DFT results

1. ScSnZn (space group No. 62), (010)-oriented surface, 8.6 Å film: HSEsol calculated band gap 0.00 eV
2. cubic spinel zinc gallate, Se substituting for Ga (Se_Ga), 1 in 8: DD-r2SCANH calculated largest gap near EF 3.314 eV, calculated HOMO-LUMO gap 3.314 eV, total magnetic moment per cell 1 Bohr magnetons, maximum site-projected spin moment 0.379 Bohr magnetons
3. Cd2HgTe6Zn3 (space group No. 6), neutral Cd vacancy (V_Cd) (site 1 of 2), 24-atom cell, from the pure elements: r2SCAN meta-GGA E_form 2.61 eV
4. CoTa2 (space group No. 140), (100)-oriented surface, 12.1 Å film: r2SCAN+rVV10 surface energy γ 3.50 J m⁻²
5. Nb4Ni3Pt (space group No. 42): SG4 (remark: doubtful: it includes the strain energy of another functional's geometry) ΔH_mix relative to NbPt (Pmma) and NbNi (Pmma) 20.36 meV per atom
6. Sc2Ag3Ga2 (space group Cmmm), (110) surface, 12.0 Å film: r2SCAN+D3(BJ)-ATM (remark: doubtful: it includes the strain energy of another functional's geometry) surface energy γ 1.40 J m⁻²
7. rock-salt lead polonide, neutral Pb vacancy (V_Pb), 32-atom cell: TPSS calculated largest gap near EF 0.344 eV, calculated HOMO-LUMO gap 0.000 eV
8. Mg3Y3PdCuAl (space group P3), neutral Mg interstitial, 27-atom cell, from the pure elements: DFT (PBEsol) E_form 1.46 eV
9. Al7As2P5 (space group No. 160), Ge substituting for As (Ge_As) (site 1 of 2), 1 in 8: DFT-LDA (remark: doubtful: it includes the strain energy of another functional's geometry) substitutional energy 1.80 eV
10. Ni4ScTi7 (space group No. 8), far pair: DFT (PBEsol) D(E) averaged from about 0.4 eV below to about 0.4 eV above EF 1.370 states/eV per atom, E(pair) − E(isolated defects) -0.455 eV
11. CoIrNi2Sc4 (space group No. 166), (11-20)-oriented surface, 8.9 Å film: HSE06 hybrid DFT D(E) averaged from about 0.2 eV below to about 0.2 eV above EF 0.463 states/eV per atom
12. Ge3La8Se5 (space group No. 166), P substituting for Se (P_Se) (site 1 of 3), 1 in 10: SevenNet-l3i5 (machine-learned potential) substitutional energy 0.79 eV